Simulation summary

Q: What does transition-state theory on r2SCAN+rVV10 give for the reaction Co(CO)3(NO) → Co(CO)2(NO)* + CO at a full inhibitor layer of (dimethylamino)trimethylsilane (bound by SiMe3(NMe2) + H* → SiC3H9* + C2H7N; 2.8 per nm²) on amorphous SiO2 with 4.1 OH/nm² (supercell area 1.45 nm², p_gas = 10 Pa) (remark: not checked against measurements; one patch of a glass that a learned potential made; the slab has a lower form; with estimated vibrations)?
A: The Arrhenius activation energy at 250 °C, relative to the adsorbed state is 1.68 eV, the log10 of the first-order pre-exponential factor for reaction of the adsorbed species in s⁻¹ at 250 °C is 13.6, the log10 k_fwd (k_fwd in s⁻¹, adsorbed reactant) at 250 °C is -2.7, the log10 of the reverse rate constant in s⁻¹ at 250 °C is 10.9 and the log10 of the fraction of impinging molecules that react at 250 °C is -15.9.

Task: estimate the transition-state theory on optB88-vdW//r2SCAN+rVV10 result for the reaction O-H* + GaMe3 → O-GaMe2* + CH4 (GaMe3 = trimethylgallium) at a full inhibitor layer of butanethiol (bound by BuSH + OH* → C4H9S* + H2O; 3.3 per nm²), less one molecule per cell, on amorphous HfO2 with 6.7 OH/nm² (supercell area 1.19 nm², p_gas = 10 Pa) (remark: not checked against measurements; one patch of a glass that a learned potential made; with estimated vibrations).
Answer: Arrhenius activation energy at 250 °C, relative to the adsorbed state 0.89 eV, log10 k_fwd (k_fwd in s⁻¹, adsorbed reactant) at 250 °C 4.6, log10 of the reverse rate constant in s⁻¹ at 250 °C 1.2, Arrhenius activation energy for desorption of the gaseous product at 250 °C 0.09 eV, log10 of the rate coefficient for desorption of the gaseous product in s⁻¹ at 250 °C 11.7 and log10 of the fraction of impinging molecules that react at 250 °C -4.9

Q: What does transition-state theory on HSE06-D3(BJ)//r2SCAN+rVV10 give for the reaction [C6H5N]H* + MoO2(acac)2 → [C6H5N]MoO2(acac)* + Hacac (MoO2(acac)2 = bis(acetylacetonato)dioxomolybdenum) at a full inhibitor layer of aniline (bound by aniline + OH* → C6H6N* + H2O; 4.5 per nm²), less one molecule per cell, on amorphous Al2O3 with 7.2 OH/nm² (supercell area 1.11 nm², p_gas = 10 Pa) (remark: not checked against measurements; crowded by its periodic images; one patch of a glass that a learned potential made; the slab has a lower form; with estimated vibrations)?
A: The Arrhenius activation energy at 250 °C, relative to the adsorbed state is 1.72 eV and the log10 k_fwd (k_fwd in s⁻¹, adsorbed reactant) at 250 °C is -6.2.

Q: What does transition-state theory on r2SCAN+rVV10 give for the reaction Ru(tmm)(CO)3 → Ru(tmm)(CO)2* + CO* (Ru(tmm)(CO)3 = tricarbonyl(trimethylenemethane)ruthenium) at a full inhibitor layer of 1-hexene (bound by BuCHCH2 → C6H11* + ½ H2; 2.7 per nm²), less one molecule per cell, on clean (111) facet of Cu (supercell area 1.48 nm², p_gas = 10 Pa) (remark: not checked against measurements; an unconfirmed saddle; the inhibitors move aside, over an unknown barrier; with estimated vibrations)?
A: The Arrhenius activation energy at 250 °C, relative to the adsorbed state is 0.57 eV, the log10 of the first-order pre-exponential factor for reaction of the adsorbed species in s⁻¹ at 250 °C is 13.1, the log10 k_fwd (k_fwd in s⁻¹, adsorbed reactant) at 250 °C is 7.6, the log10 of the reverse rate constant in s⁻¹ at 250 °C is 1.8 and the log10 of the forward rate per site in s⁻¹ at 250 °C, ignoring the reverse reaction is 3.8.

Q: What does transition-state theory on rev-vdW-DF2//r2SCAN+rVV10 give for the reaction [C4H9O3P]H* + Ru(EtCp)2 → [C4H9O3P]Ru(EtCp)* + EtCpH (Ru(EtCp)2 = bis(ethylcyclopentadienyl)ruthenium) at a full inhibitor layer of butylphosphonic acid (bound by BuPO3H2 → PC4H10O3* + H*; 2.8 per nm²) on native cobalt oxide, modelled as wurtzite CoO(0001) with 5.7 bridging OH/nm² (supercell area 1.40 nm², p_gas = 10 Pa) (remark: not checked against measurements; an unconfirmed saddle; this method nearly closes the oxide's gap; with estimated vibrations)?
A: The Arrhenius activation energy at 250 °C, relative to the adsorbed state is 1.73 eV, the log10 k_fwd (k_fwd in s⁻¹, adsorbed reactant) at 250 °C is -3.3, the log10 of the reverse rate constant in s⁻¹ at 250 °C is 6.7 and the log10 of the forward rate per site in s⁻¹ at 250 °C, ignoring the reverse reaction is -10.1.

Task: estimate the transition-state theory on optB88-vdW//r2SCAN+rVV10 result for the reaction Hf(NMe2)4 → Hf(NMe2)3* + NMe2* (Hf(NMe2)4 = tetrakis(dimethylamido)hafnium) on clean TiC(100) surface (supercell area 1.21 nm², p_gas = 10 Pa) (remark: r2SCAN+rVV10 missed its lab check on sticking probabilities; crowded by its periodic images).
Answer: Arrhenius activation energy at 250 °C, relative to the adsorbed state 1.05 eV, log10 k_fwd (k_fwd in s⁻¹, adsorbed reactant) at 250 °C 3.5, log10 of the reverse rate constant in s⁻¹ at 250 °C 7.1 and log10 of the forward rate per site in s⁻¹ at 250 °C, ignoring the reverse reaction 3.4

Q: What does transition-state theory on rev-vdW-DF2//r2SCAN+rVV10 give for the reaction Si2Cl6 → Si(SiCl3)Cl2* + Cl* at a full inhibitor layer of aniline (bound by aniline → C6H6N* + ½ H2; 4.5 per nm²), less one molecule per cell, on clean TiN(100) surface (supercell area 1.78 nm², p_gas = 10 Pa) (remark: not checked against measurements; from a constrained structure, not a true saddle; the top may be a constrained point on the way into the layer; with estimated vibrations)?
A: The Arrhenius activation energy at 400 °C, relative to the adsorbed state is 0.78 eV, the log10 k_fwd (k_fwd in s⁻¹, adsorbed reactant) at 400 °C is 6.3, the log10 of the reverse rate constant in s⁻¹ at 400 °C is 1.8 and the log10 of the forward rate per site in s⁻¹ at 400 °C, ignoring the reverse reaction is -3.9.

Task: estimate the transition-state theory on rev-vdW-DF2//r2SCAN+rVV10 result for the reaction Ru(EtCp)2 → C14H17Ru* + H* (by C-H scission; Ru(EtCp)2 = bis(ethylcyclopentadienyl)ruthenium) at a full inhibitor layer of phenol (bound by phenol → C6H5O* + ½ H2; 2.5 per nm²) on clean (0001) facet of Ru (supercell area 1.57 nm², p_gas = 10 Pa) (remark: not checked against measurements; the inhibitors move aside, over an unknown barrier; with estimated vibrations).
Answer: Arrhenius activation energy at 250 °C, relative to the adsorbed state 2.26 eV, log10 k_fwd (k_fwd in s⁻¹, adsorbed reactant) at 250 °C -8.9, log10 of the reverse rate constant in s⁻¹ at 250 °C 6.4 and log10 of the fraction of impinging molecules that react at 250 °C -20.2

Q: What does transition-state theory on optB88-vdW//r2SCAN+rVV10 give for the reaction Si-H* + Hf(NEtMe)4 → Si-Hf(NEtMe)3* + HNEtMe (Hf(NEtMe)4 = tetrakis(ethylmethylamido)hafnium) on 4H-SiC(0001) slab with every top-layer silicon atom terminated by one hydrogen atom (supercell area 1.56 nm², p_gas = 10 Pa) (remark: r2SCAN+rVV10 missed its lab check on sticking probabilities; a lower path may exist; on the hexagonally stacked one of this polytype's two terraces; the saddle may be that of another motion)?
A: The Arrhenius activation energy at 250 °C, relative to the adsorbed state is 1.82 eV, the log10 k_fwd (k_fwd in s⁻¹, adsorbed reactant) at 250 °C is -7.4, the log10 of the reverse rate constant in s⁻¹ at 250 °C is 1.4 and the log10 of the fraction of impinging molecules that react at 250 °C is -18.7.

Task: estimate the transition-state theory on rev-vdW-DF2//r2SCAN+rVV10 result for the reaction Hf(NMe2)4 → C8H23HfN4* + H* (by C-H scission; Hf(NMe2)4 = tetrakis(dimethylamido)hafnium) at a full inhibitor layer of phenol (bound by phenol → C6H5O* + ½ H2; 2.7 per nm²) on bare W(110) (1.48 nm² cell, gas at 10 Pa) (remark: not checked against measurements; with estimated vibrations).
Answer: Arrhenius activation energy at 250 °C, relative to the adsorbed state 0.68 eV, log10 k_fwd (k_fwd in s⁻¹, adsorbed reactant) at 250 °C 2.0 and log10 of the fraction of impinging molecules that react at 250 °C -10.0

Task: estimate the transition-state theory on optB88-vdW//r2SCAN+rVV10 result for the reaction Ru(dmbd)(CO)3 → Ru(dmbd)(CO)2* + CO (Ru(dmbd)(CO)3 = tricarbonyl(2,3-dimethylbutadiene)ruthenium) on β-Si3N4(0001) with 6.0 Si-H and 6.0 NH per nm² (1.50 nm² cell, gas at 10 Pa) (remark: r2SCAN+rVV10 missed its lab check on sticking probabilities).
Answer: Arrhenius activation energy at 250 °C, relative to the adsorbed state 2.18 eV, log10 k_fwd (k_fwd in s⁻¹, adsorbed reactant) at 250 °C -6.8, log10 of the reverse rate constant in s⁻¹ at 250 °C 9.3 and log10 of the fraction of impinging molecules that react at 250 °C -18.6

Task: estimate the transition-state theory on HSE06-D3(BJ)//r2SCAN+rVV10 result for the reaction [C4H9O3P]H* + HfCl4 → [C4H9O3P]HfCl3* + HCl at a full inhibitor layer of butylphosphonic acid (bound by BuPO3H2 + OH* → PC4H10O3* + H2O; 1.4 per nm²), less one molecule per cell, on amorphous WO3 surface bearing 4.1 OH groups per square nanometer, a model of the native oxide on W metal (supercell area 1.46 nm², p_gas = 10 Pa) (remark: not checked against measurements; one patch of a glass that a learned potential made; with estimated vibrations).
Answer: Arrhenius activation energy at 250 °C, relative to the adsorbed state 0.34 eV, log10 k_fwd (k_fwd in s⁻¹, adsorbed reactant) at 250 °C 9.8, log10 of the reverse rate constant in s⁻¹ at 250 °C 11.9 and log10 of the fraction of impinging molecules that react at 250 °C 0.0

Q: What does transition-state theory on HSE06-D3(BJ)//r2SCAN+rVV10 give for the reaction MoOCl4 → MoCl4* + O* on Si(100)-(2×1), with one NH2 and one H on each dimer, and every NH2 on the same side of the row (1.18 nm² cell, gas at 10 Pa) (remark: r2SCAN+rVV10 missed its lab check on sticking probabilities; an electron probably moves on adsorption; with estimated vibrations)?
A: The Arrhenius activation energy at 250 °C, relative to the adsorbed state is 0.86 eV and the log10 k_fwd (k_fwd in s⁻¹, adsorbed reactant) at 250 °C is 5.6.

Task: estimate the transition-state theory on rev-vdW-DF2//r2SCAN+rVV10 result for the reaction Ge-H* + MoCl5 → Ge-MoCl4* + HCl on hydrogen-passivated Si0.5Ge0.5(100)-(2×1) surface with a single H on every dimer atom (supercell area 1.22 nm², p_gas = 10 Pa) (remark: this method missed its lab check on sticking probabilities; one random arrangement of the alloy).
Answer: Arrhenius activation energy at 250 °C, relative to the adsorbed state 0.50 eV, log10 k_fwd (k_fwd in s⁻¹, adsorbed reactant) at 250 °C 7.6, log10 of the reverse rate constant in s⁻¹ at 250 °C 9.2 and log10 of the fraction of impinging molecules that react at 250 °C -2.3

Task: estimate the transition-state theory on r2SCAN+rVV10 result for the reaction N-H* + MoCl5 → N-MoCl4* + HCl on amorphous Si2N2O substrate exposing 1.7 NH2, 3.4 OH and 3.4 NH sites per square nanometer (supercell area 1.18 nm², p_gas = 10 Pa) (remark: this method missed its lab check on sticking probabilities; includes a surface proton's move; its edge-sharing tetrahedra may be unusually reactive; one patch of a glass that a learned potential made; the slab has a lower form; with estimated vibrations).
Answer: Arrhenius activation energy at 250 °C, relative to the adsorbed state 0.83 eV, log10 of the first-order pre-exponential factor for reaction of the adsorbed species in s⁻¹ at 250 °C 12.8 and log10 k_fwd (k_fwd in s⁻¹, adsorbed reactant) at 250 °C 4.9

Q: What does transition-state theory on rev-vdW-DF2//r2SCAN+rVV10 give for the reaction Ru(tmm)(CO)3 → Ru(tmm)(CO)2* + CO* (Ru(tmm)(CO)3 = tricarbonyl(trimethylenemethane)ruthenium) at a full inhibitor layer of aniline (bound by aniline → aniline*; 1.8 per nm²) on clean (111) facet of Pt (supercell area 1.67 nm², p_gas = 10 Pa) (remark: not checked against measurements; from a constrained structure, not a true saddle; the inhibitors move aside, over an unknown barrier; the top may be a constrained point on the way into the layer; with estimated vibrations)?
A: The Arrhenius activation energy at 250 °C, relative to the adsorbed state is 0.64 eV, the log10 of the reverse rate constant in s⁻¹ at 250 °C is -7.9 and the log10 of the fraction of impinging molecules that react at 250 °C is -7.3.

Q: What does transition-state theory on r2SCAN+rVV10 give for the reaction Ru(PhEt)(Et-chd) → Ru(PhEt)* + Et-chd (Ru(PhEt)(Et-chd) = (1-ethyl-1,4-cyclohexadiene)(ethylbenzene)ruthenium) on amorphous InGaZnO4 with 6.9 OH/nm² (supercell area 1.16 nm², p_gas = 10 Pa) (remark: this method missed its lab check on sticking probabilities; a lower path may exist; crowded by its periodic images; one patch of a glass that a learned potential made; the saddle may be that of another motion; the slab has a lower form; with estimated vibrations)?
A: The Arrhenius activation energy at 250 °C, relative to the adsorbed state is 1.61 eV, the log10 of the first-order pre-exponential factor for reaction of the adsorbed species in s⁻¹ at 250 °C is 13.4 and the log10 k_fwd (k_fwd in s⁻¹, adsorbed reactant) at 250 °C is -2.1.